Simulation summary

Cd4TeSe3 (P-43m) | r2SCAN+rVV10 | volume 29.9 Å³/atom
Pd21Sc2P6 (Fm-3m) | DFT (r2SCAN) | volume 15.0 Å³/atom
AlSbTe (Pnma) | hybrid DFT (HSE06) | complexity factor of the holes in HSE06 1.8 | hole mass in HSE06, in the lightest direction 0.40 mₑ | hole mass in HSE06, in the heaviest direction 0.85 mₑ | least vertical distance from the holes' band to the next, near its edge, in HSE06 0.17 eV | assured complexity factor of the holes in HSE06 1.8 | assured density-of-states mass of the holes in HSE06 0.78 mₑ
SnPb3Se4 (Pm-3m) | r2SCAN+rVV10 | volume 28.4 Å³/atom
ZrSiTe (P4/nmm) | DFT (r2SCAN) | density 5.87 g/cm³ | energy above competing phases -37 meV/atom | cohesive energy 5.11 eV/atom | states at Fermi level 0.23 per eV per atom; vs measured: density 6.309 g/cm³ (tetragonal, X-ray density from lattice parameters)
Ba16Ti7SiSe32 (Cm) | HSEsol | volume 30.2 Å³/atom
β-Mg2Si | DFT (PBEsol) | shear modulus 47 GPa | Young's modulus 110 GPa; vs measured: shear modulus 47.6 GPa (Voigt average from measured stiffnesses), Young's modulus 120 GPa (antifluorite)
WSrO4 (P21/c) | r2SCAN+rVV10 | density 6.37 g/cm³ | energy above competing phases 42 meV/atom | cohesive energy 6.50 eV/atom; vs measured: WSrO4 (tetragonal, I41/a): density 6.372 g/cm³ (X-ray)
Al3Ti4C6 (P63/mmc) | hybrid DFT (HSE06) | calculated band gap 0.00 eV
Sc2CO (R-3m) | DFT (r2SCAN) | energy of formation -2.13 eV/atom
In15Ag16AsSe16S16 (C2), (201) surface plane | DFT (r2SCAN) | surface energy 0.37 J/m2
YInTe2 (R-3m) | r2SCAN+rVV10 | volume 33.4 Å³/atom
InPdTb (P-62m), H in an interstitial position (H_i) | DFT (r2SCAN) (remark: 4f moments left out) | binding energy of one added H atom 0.41 eV | volume that one added H atom takes up 3.7 Å³ | change of the cell's net moment with one H atom added 0.00 μB
C3S8 (P-1) | r2SCAN+rVV10 | net moment 0.00 μB/atom
9R perovskite BaSiO3, Al in an interstitial position (Al_i) | r2SCAN, against HSE06's band edges | defect's deepest level, from the nearer band edge 2.32 eV
ilmenite-type TiMnO3, (01-12) surface plane | r2SCAN+U+rVV10 | surface energy 1.39 J/m2
rock-salt YSb (Fm-3m) | r2SCAN+rVV10 | shear modulus 41 GPa | Young's modulus 102 GPa
zircon-type YAsO4 (I41/amd) | hybrid DFT (HSE06) | calculated least direct gap 6.19 eV | density 4.82 g/cm³ | energy above competing phases -177 meV/atom; vs measured: density 4.866 g/cm³ (chernovite, single crystal, calculated from X-ray cell)
Cu3Ni4SnV16O48 (C2) | hybrid DFT (HSE06) | volume 13.5 Å³/atom
BeGeAsP (I212121) | derived from a search for surface states (r2SCAN) | share of the crystal's semilocal gap that the face keeps 51 %
Zr6N (P-31m), face: (0 0 1) | r2SCAN+rVV10 | surface energy of the lowest termination of (001) 2.00 J/m² | work function of the lowest termination of (001) 4.32 eV
BaNi2P2 (I4/mmm), (001) surface, no spin | DFT (r2SCAN) | surface energy 0.78 J/m2
Bi2O6S (C2/c), (10-1) surface plane | r2SCAN+rVV10 (remark: about 0.9 eV more on a face of like energy) | semilocal electron affinity 2.71 eV | semilocal ionisation energy 6.03 eV
Be16Zn15CdTe32 (I-4m2), (211) surface plane | DFT (r2SCAN) | surface energy 0.53 J/m2
Zn2Pd3Ba (P6/mmm) | DFT (r2SCAN) | energy of formation -0.66 eV/atom
Ga2MgSiN4 (Pmn21) | DFT (PBEsol) | net moment 0.00 μB/atom
BiSbTe2 (P3m1) | r2SCAN+rVV10 | density 7.08 g/cm³ | energy above competing phases 51 meV/atom | cohesive energy 2.73 eV/atom | states at Fermi level 0.01 per eV per atom
VB3 (C2/m), (111) surface, slab: large | RPBE | adsorption energy of C by RPBE 2.28 eV | adsorption energy of O by RPBE -0.97 eV | adsorption energy of C less that of O by RPBE 3.25 eV
In5Sn6 (C2/m), (010) surface | RPBE | work function 3.69 eV
zinc-blende GaSb (F-43m), (100) surface plane | DFT (LDA) | surface energy 0.81 J/m2
Cu2LiSi (Fm-3m), compare: mixture | LDA against the same mixture relaxed again | energy in LDA above the mixture of its competing phases -12 meV per atom
zinc-blende BeSe (F-43m), (110) surface plane | r2SCAN+rVV10 | semilocal electron affinity 3.12 eV | semilocal ionisation energy 6.19 eV